Q: What does HSE06 give for a copper interstitial (Cu_{i}) in melt-quenched amorphous AlN (remark: this method missed its lab check in oxides; a learned potential made the glass; often inside a band)?
A: The standard deviation over sites of the vertical charge transition level above the VBM, charge +1 to +2 is 0.43 eV.

Task: estimate the r2SCAN+rVV10 result for melt-quenched amorphous Si-doped Al2O3 (20 cation % Si) (remark: a learned potential made the glass; this method failed its lab check; its conductivities tend to be low).
Answer: κAF at 300 K 1.34 W/m-K and thermal diffusivity coefficient at 300 K 0.576 mm²/s